Calculated properties

Calculations on Ca$_2$Si(100)/CuNbO$_3$(110) with r2SCAN+rVV10 with HSE06 band edges yield a VBO (Ca$_2$Si − CuNbO$_3$) of 1.97 eV and a CBO (Ca$_2$Si − CuNbO$_3$) of 0.40 eV. Calculations on ThOTe(001)/Lu$_2$O$_3$(110) with r2SCAN+rVV10 with HSE06 band edges yield a VBO (ThOTe − Lu$_2$O$_3$) of 0.96 eV and a CBO (ThOTe − Lu$_2$O$_3$) of -4.21 eV. With r2SCAN+rVV10 with HSE06 band edges, we obtain for trigonal GeO$_2$(10$\bar{1}$0)/ZnF$_2$(101) a VBO (GeO$_2$ − ZnF$_2$) of 0.04 eV and a CBO (GeO$_2$ − ZnF$_2$) of -0.68 eV. Calculations on InSe(0001) (P6$_3$/mmc)/NaTmS$_2$(0001) with r2SCAN+rVV10 with HSE06 band edges (remark: 4f levels left out) yield a VBO (InSe − NaTmS$_2$) of -1.21 eV and a CBO (InSe − NaTmS$_2$) of -3.25 eV. Calculations on Cu$_2$MgSiSe$_4$(010)/CuInS$_2$(101) with r2SCAN+rVV10 with HSE06 band edges yield a VBO (Cu$_2$MgSiSe$_4$ − CuInS$_2$) of -0.17 eV and a CBO (Cu$_2$MgSiSe$_4$ − CuInS$_2$) of 0.76 eV. Calculations on hexagonal MoTe$_2$(0001)/KPrO$_2$(0001) with r2SCAN+rVV10 with HSE06 band edges (remark: 4f levels left out) yield a VBO (MoTe$_2$ − KPrO$_2$) of -0.25 eV and a CBO (MoTe$_2$ − KPrO$_2$) of -4.06 eV. With r2SCAN+rVV10 with HSE06 band edges, we obtain for HfSe$_2$(0001)/Ag$_2$ZnSiS$_4$(010) a VBO (HfSe$_2$ − Ag$_2$ZnSiS$_4$) of 0.34 eV and a CBO (HfSe$_2$ − Ag$_2$ZnSiS$_4$) of -1.64 eV. With r2SCAN+rVV10 with HSE06 band edges, we obtain for SiGe(110)/Gd$_3$NbO$_7$(100) (remark: 4f levels left out) a VBO (SiGe − Gd$_3$NbO$_7$) of 3.74 eV and a CBO (SiGe − Gd$_3$NbO$_7$) of 0.49 eV. Calculations on F-43m CuBr(110) on I-42d CuInSe2(110) with DFT-HSE06 (remark: not checked against measurements) yield a VBO (CuBr − CuInSe$_2$) of -0.15 eV and a CBO (CuBr − CuInSe$_2$) of 1.29 eV. With r2SCAN+rVV10 with HSE06 band edges, we obtain for I-42m Cu2HgSiTe4(110) on I4mm Pb2ZrTiO6(100) [perovskite (110)] a VBO (Cu$_2$HgSiTe$_4$ − Pb$_2$ZrTiO$_6$) of 2.45 eV. Calculations on Ga$_2$AsP(001) [zincblende (100)]/BeTe(100), fit 2 with r2SCAN+rVV10 with dielectric-dependent hybrid r2SCAN band edges (remark: not checked against measurements) yield a VBO (Ga$_2$AsP − BeTe) of -0.14 eV and a CBO (Ga$_2$AsP − BeTe) of -1.02 eV. With r2SCAN+rVV10 with dielectric-dependent hybrid r2SCAN band edges, we obtain for ZnSiAs$_2$(101)/ZnGeP$_2$(101), fit 2 (remark: not checked against measurements) a VBO (ZnSiAs$_2$ − ZnGeP$_2$) of 0.25 eV and a CBO (ZnSiAs$_2$ − ZnGeP$_2$) of 0.14 eV. With r2SCAN+rVV10 with HSE06 band edges, we obtain for YCuS$_2$(100)/MgF$_2$(110) a VBO (YCuS$_2$ − MgF$_2$) of 5.31 eV and a CBO (YCuS$_2$ − MgF$_2$) of -1.67 eV. Calculations on P-6m2 InSe(0001) on R-3m CaGa2As2(20-25) with r2SCAN+rVV10 with HSE06 band edges yield a VBO (InSe − CaGa$_2$As$_2$) of -1.48 eV and a CBO (InSe − CaGa$_2$As$_2$) of -0.78 eV. Calculations on R-3m RbLuS2(0001) on I4/mcm KN3(100) with r2SCAN+rVV10 with HSE06 band edges yield a VBO (RbLuS$_2$ − KN$_3$) of 4.04 eV and a CBO (RbLuS$_2$ − KN$_3$) of 1.76 eV. With r2SCAN+rVV10 with HSE06 band edges, we obtain for ScNbO$_4$(110)/BaZnF$_4$(010) a VBO (ScNbO$_4$ − BaZnF$_4$) of 1.85 eV and a CBO (ScNbO$_4$ − BaZnF$_4$) of -0.18 eV. With r2SCAN+rVV10 with HSE06 band edges, we obtain for Si$_3$Ge(112) [diamond structure (110)]/GeSe(001) a VBO (Si$_3$Ge − GeSe) of 0.33 eV and a CBO (Si$_3$Ge − GeSe) of -0.18 eV. With r2SCAN+rVV10 with HSE06 band edges, we obtain for YScO$_3$(110)/trigonal GeO$_2$(10$\bar{1}$0) a VBO (YScO$_3$ − GeO$_2$) of 1.77 eV and a CBO (YScO$_3$ − GeO$_2$) of 2.64 eV. With r2SCAN+rVV10 with HSE06 band edges, we obtain for I4/m CsAgO(110) on P-4m2 Ga2AsP(100) [zincblende (110)] a VBO (CsAgO − Ga$_2$AsP) of -0.23 eV and a CBO (CsAgO − Ga$_2$AsP) of 0.74 eV. Calculations on P-3m1 Rb2PtC2(10-10) on P-4m2 CdZnTe2(100) [zincblende (110)] with r2SCAN+rVV10 with HSE06 band edges yield a VBO (Rb$_2$PtC$_2$ − CdZnTe$_2$) of 1.64 eV and a CBO (Rb$_2$PtC$_2$ − CdZnTe$_2$) of 1.60 eV. Calculations on BeTe(110)/GaP(110) with r2SCAN+rVV10 with HSE06 band edges yield a VBO (BeTe − GaP) of 0.34 eV. With DFT-HSE06, we obtain for CdSnP$_2$(100)/AlGaAs$_2$(001) [zincblende (100)], fit 4 (remark: not checked against measurements) a VBO (CdSnP$_2$ − AlGaAs$_2$) of -0.18 eV and a CBO (CdSnP$_2$ − AlGaAs$_2$) of -0.74 eV. Calculations on Cmcm La3TaO7(100) on P4/nmm NdSF(001) with r2SCAN+rVV10 with HSE06 band edges (remark: 4f levels left out) yield a VBO (La$_3$TaO$_7$ − NdSF) of -0.82 eV and a CBO (La$_3$TaO$_7$ − NdSF) of 2.06 eV. Calculations on hexagonal Si$_3$N$_4$(0001)/Zr$_2$N$_2$S(0001) with r2SCAN+rVV10 with HSE06 band edges yield a VBO (Si$_3$N$_4$ − Zr$_2$N$_2$S) of -0.31 eV and a CBO (Si$_3$N$_4$ − Zr$_2$N$_2$S) of 4.05 eV.